First-principles data

[DFT (PBEsol)] Sn3Ge3STe5 [P1], neutral sulfur-on-tin antisite (next to 2 S and 4 Te), 24-atom host supercell, chemical potentials taken from the elemental phases: E_f = 1.33 eV
[DFT (r2SCAN)] Ge8SSe2Te5 [Pm], neutral selenium-on-tellurium antisite (site 5 of 5), 32-atom host supercell, chemical potentials taken from the elemental phases: E_f = -0.24 eV
[MACE-MPA-0 (machine-learned potential)] Y2AuZn [Fm-3m], neutral gold-on-zinc antisite, 32-atom host supercell, chemical potentials taken from the elemental phases: E_f = -1.09 eV
[OFR2] In3GaTeSe3 [Pmn2_1], neutral selenium-on-gallium antisite, 32-atom host supercell, chemical potentials taken from the elemental phases (remark: doubtful: it includes the strain energy of another functional's geometry): E_f = 1.88 eV
[optB88-vdW] MnC6N6H8O2 [C2/m], neutral hydrogen vacancy defect (site 3 of 3), 46-atom host supercell, chemical potentials taken from the elemental phases (remark: doubtful: it includes the strain energy of another functional's geometry): E_f = 2.16 eV
[HSE06+D3(BJ)] Pt5Se9Te [P3m1], neutral selenium vacancy defect (site 2 of 9), 60-atom host supercell, chemical potentials taken from the elemental phases (remark: doubtful: it includes the strain energy of another functional's geometry): E_f = 2.66 eV
[DFT (r2SCAN)] Zr2Ge [P31m], neutral zirconium vacancy defect (11-fold site), 27-atom simulation cell, Ge-rich chemical potentials: E_f = 2.40 eV
[SCAN+rVV10] Pt4GaSn [P4/mmm], neutral Sn vacancy, 24-atom cell, from the pure elements (remark: doubtful: it includes the strain energy of another functional's geometry): E_f = 4.65 eV
[optB88-vdW] Ag9Zn2Al [P4/mmm], neutral zinc-on-silver antisite (site 2 of 4), 24-atom host supercell, chemical potentials taken from the elemental phases (remark: doubtful: it includes the strain energy of another functional's geometry): E_f = 0.05 eV
[DFT (PBEsol)] Ru2O5 [C2/m], neutral oxygen vacancy defect (site 2 of 3), 28-atom simulation cell, O-rich chemical potentials: E_f = 2.88 eV
[DFT (r2SCAN)] Nb5Fe4Si4 [I4/m], neutral iron-on-silicon antisite, 26-atom host supercell, chemical potentials taken from the elemental phases (remark: doubtful: the cells may be in different spin or electronic states, so their differences needn't come from the stated change): E_f = 1.20 eV
[rev-vdW-DF2] Sb4Se3 [R-3m], neutral selenium vacancy defect (3-fold site), 28-atom simulation cell, Se-rich chemical potentials: E_f = 1.75 eV
[DFT-LDA] HgZn4S2Te3 [R3m], neutral sulfur vacancy defect (site 1 of 2), 40-atom host supercell, chemical potentials taken from the elemental phases (remark: doubtful: it includes the strain energy of another functional's geometry): E_f = 3.97 eV
[DFT-LDA] Ti2In2N [R-3m], neutral indium-on-titanium antisite, 35-atom host supercell, chemical potentials taken from the elemental phases (remark: doubtful: it includes the strain energy of another functional's geometry): E_f = 3.26 eV
[DFT (PBEsol)] NbMo6 [R-3], neutral molybdenum-on-niobium antisite, 35-atom simulation cell, Nb-rich chemical potentials: E_f = 0.28 eV
[DFT (r2SCAN)] AgSnBi [R-3m], neutral silver-on-tin antisite, 24-atom host supercell, chemical potentials taken from the elemental phases: E_f = 0.36 eV